- α-quartz SiO2, substitutional Hf impurity at the Si site paired with interstitial O (Hf_Si–O_i), charge -1, spin 1/2, about C1 symmetry, nucleus: O with 2 Si at 1.59 to 1.61 Å, 2.61 Å from the atom with the most spin: HSE06 Fermi contact hyperfine coupling a_iso of ¹⁷O -11.7 MHz, b(¹⁷O) in A∥ = a + 2b -2.82 MHz, ¹⁷O CQ -5.71 MHz, electric field gradient asymmetry parameter 0.01, ∫(ρ↑ − ρ↓) dV over the atom's Voronoi cell 0.016 electrons, Ns↑ − Ns↓ in the atom's PAW sphere 0.001 electrons
- a regular Zn-O bond near the interface of amorphous HfO2 on amorphous InGaZnO4, 0.4 Å into the amorphous HfO2 from interface 1, total charge 0, reaction: Zn-O + H2 → Zn-H + H-O: RPBE + transition-state theory with a kT/h prefactor (remark: one path at one site in one model; the reactants have a lower arrangement; not checked against measurements) common logarithm of the forward rate coefficient in s⁻¹, with zero-point correction, at 125 °C 6.2, common logarithm of the forward rate coefficient in s⁻¹, with zero-point correction, at 400 °C 9.1